Simulation summary

Crystal & Symmetry & System & Functional & Remark & Result \\
\hline
monoclinic SiSeS & P21/c, no. 14 & conduction-band electrons & r²SCAN + SOC & - & thermoelectric power at 300 K and a carrier density of 1e+18 cm⁻³ -635 μV K⁻¹; thermoelectric power at 300 K and a carrier density of 1e+19 cm⁻³ -437 μV K⁻¹; thermoelectric power at 300 K and a carrier density of 1e+20 cm⁻³ -242 μV K⁻¹; thermoelectric power at 300 K and a carrier density of 1e+21 cm⁻³ -76 μV K⁻¹ \\
monoclinic Sr2InF7 & P21/c, no. 14 & hole carriers & r²SCAN + SOC & The holes are so heavy that they may hop rather than move in bands, which the calculation assumes & thermoelectric power at 600 K and a carrier density of 1e+18 cm⁻³ 866 μV K⁻¹; thermoelectric power at 600 K and a carrier density of 1e+19 cm⁻³ 668 μV K⁻¹; thermoelectric power at 600 K and a carrier density of 1e+20 cm⁻³ 469 μV K⁻¹; thermoelectric power at 600 K and a carrier density of 1e+21 cm⁻³ 269 μV K⁻¹ \\
cubic AlCr5Se8 & F-43m, no. 216 & - & r²SCAN and HSE06 & - & peak electromechanical coupling k² of the shear thickness mode 0.1 %; largest effective transverse piezoelectric coefficient of a clamped film 0.08 C/m2; max. energy harvesting FoM 0.05 GPa \\
trigonal Bi2Sn2Te5 & P-3m1, no. 164 & - & r²SCAN+rVV10 & - & averaged Bi self-IFC 66 N/m; averaged Sn self-IFC 72 N/m; averaged Te self-IFC 68 N/m \\
Na2ZrGe2O7 & P-1 & at 300 K & r2SCAN meta-GGA & - & wavenumber below which modes carry 50% of the heat in a polycrystal with 100 nm grains 71 cm^-1; wavenumber below which modes carry 90% of the heat in a polycrystal with 100 nm grains 313 cm^-1 \\
trigonal ZrGe2O6 & P-31m, no. 162 & - & r2SCAN meta-GGA & - & electronic contribution to the dielectric constant 4.28; ε_ionic 16.3; index of refraction (n) 2.07; n_max − n_min 0.004; normal-incidence reflectance below the band gap 0.121; electronic dipole polarizability 11.7 Å³ per formula unit \\
cubic In7GaP8 & F-43m, no. 216 & - & r²SCAN and r²SCAN+rVV10 & - & highest polar LO phonon frequency 350 cm^-1 \\
NaMgF3 & Cmcm & holes & r²SCAN + SOC & The holes are so heavy that they may hop rather than move in bands, which the calculation assumes & thermoelectric power at 300 K and a carrier density of 1e+18 cm⁻³ 799 μV K⁻¹; thermoelectric power at 300 K and a carrier density of 1e+19 cm⁻³ 601 μV K⁻¹; thermoelectric power at 300 K and a carrier density of 1e+20 cm⁻³ 407 μV K⁻¹; thermoelectric power at 300 K and a carrier density of 1e+21 cm⁻³ 238 μV K⁻¹ \\
CdSiP2 & I-42d & - & r2SCAN meta-GGA & - & highest polar LO phonon frequency 503 cm^-1 \\
triclinic Fe14O15 & P-1, no. 2 & at a temperature of 300 K & r²SCAN+U & - & lattice thermal conductivity κL of an individual 100 nm crystallite along the a axis 4.0 W m-1 K-1; single-grain lattice thermal conductivity κl (b axis, 100 nm grain) 4.2 W m-1 K-1; intragrain lattice thermal conductivity along c for a grain size of 100 nm 3.9 W m-1 K-1 \\
orthorhombic Ag2S (silver(I) sulfide) & P212121, no. 19 & hole carriers & r²SCAN + SOC & The undoped crystal's own electrons and holes change the coefficient by 10 μV/K or more up to 10²⁰ per cm³ at 300 K, up to 10²⁰ at 600 K and up to 10²⁰ at 900 K, and the second set's often at heavier doping and lower temperature too. Those values, of which some even have their sign reversed, hang on the overlap, and on giving electrons and holes the same relaxation time. r2SCAN can close a real gap. HSE06 gives these bands a gap of 0.11 eV & thermoelectric power at 600 K and a carrier density of 1e+18 cm⁻³ -52 μV K⁻¹; thermoelectric power at 600 K and a carrier density of 1e+19 cm⁻³ -40 μV K⁻¹; thermoelectric power at 600 K and a carrier density of 1e+20 cm⁻³ 80 μV K⁻¹; thermoelectric power at 600 K and a carrier density of 1e+21 cm⁻³ 95 μV K⁻¹ \\
orthorhombic Ba2FeF6 & Cmce, no. 64 & - & r²SCAN+U and HSE06 & - & total (electronic + ionic) dielectric constant 9 \\
trigonal ZrMo2O8 (zirconium(IV) molybdate) & P-3m1, no. 164 & hole carriers & HSE06 + SOC & - & peak τ-scaled power factor σS²/τ at 300 K 24 ×10¹⁰ W/(m K² s); peak τ-scaled power factor σS²/τ at 600 K 32 ×10¹⁰ W/(m K² s); peak τ-scaled power factor σS²/τ at 900 K 34 ×10¹⁰ W/(m K² s) \\
Sc2Zr2N3 & C2/m & - & r2SCAN meta-GGA & - & Tc with μ* = 0.10 0.25 K; Tc with μ* = 0.16 0.00 K \\
orthorhombic VCoAs & Pnma, no. 62 & - & r2SCAN meta-GGA & - & rms atomic displacement of vanadium per Cartesian direction at 298 K 0.066 Å; rms atomic displacement of cobalt per Cartesian direction at 298 K 0.061 Å; rms atomic displacement of arsenic per Cartesian direction at 298 K 0.058 Å \\
tetragonal CoCrS2 & P-4m2, no. 115 & - & r²SCAN+rVV10 & - & closest Co–S contact distance 2.26 Å; closest Cr–S contact distance 2.26 Å \\
MnGeTeO6 & P312 & at 300 K & r²SCAN+U & - & cubic-to-harmonic force ratio in percent at classical thermal displacements 12; percentage share of four-phonon interactions in the scattering of heat-conducting phonons 5; coherence contribution to lattice thermal conductivity in percent 2 \\
scheelite-type NaTcO4 & I41/a & holes & HSE06 + SOC & - & thermoelectric power at 900 K and a carrier density of 1e+18 cm⁻³ 889 μV K⁻¹; thermoelectric power at 900 K and a carrier density of 1e+19 cm⁻³ 691 μV K⁻¹; thermoelectric power at 900 K and a carrier density of 1e+20 cm⁻³ 493 μV K⁻¹; thermoelectric power at 900 K and a carrier density of 1e+21 cm⁻³ 296 μV K⁻¹ \\
Mg6HfO8 & Fm-3m & electrons & r²SCAN + SOC & - & peak τ-scaled power factor σS²/τ at 300 K 2.6 ×10¹⁰ W/(m K² s); peak τ-scaled power factor σS²/τ at 600 K 7.0 ×10¹⁰ W/(m K² s); peak τ-scaled power factor σS²/τ at 900 K 13 ×10¹⁰ W/(m K² s) \\
Bi2In2Te5 & P-3m1 & - & r²SCAN+rVV10 & - & N(EF) with SOC 0.44 per eV per atom \\
rhombohedral InAlO2 & R-3m, no. 166 & - & r2SCAN meta-GGA & - & rms atomic displacement of indium per Cartesian direction at 0 K 0.035 Å; rms atomic displacement of aluminum per Cartesian direction at 0 K 0.042 Å; rms atomic displacement of oxygen per Cartesian direction at 0 K 0.050 Å \\
monoclinic K2LiBO3 & C2, no. 5 & at a temperature of 300 K & r2SCAN meta-GGA & - & cutoff frequency for 50% of the phonon heat transport 55 cm^-1; cutoff frequency for 90% of the phonon heat transport 178 cm^-1 \\
cubic Mg4P6ON12 & I-43m, no. 217 & - & r2SCAN meta-GGA & signs depend on the cell's orientation & d14 (SHG) 2.63 pm/V \\
hexagonal YNb3S6 & P63/mcm, no. 193 & - & r²SCAN + SOC & The undoped crystal's own electrons and holes change the coefficient by 10 μV/K or more up to 10¹⁸ per cm³ at 600 K and up to 10¹⁹ at 900 K, and the second set's often at heavier doping and lower temperature too. Those values hang on the gap, and on giving electrons and holes the same relaxation time. r2SCAN usually makes a gap too narrow. HSE06 gives these bands a gap of 0.85 eV & ni(300 K) 7.3e+14 per cm³; ni(600 K) 3.3e+17 per cm³; ni(900 K) 3.7e+18 per cm³ \\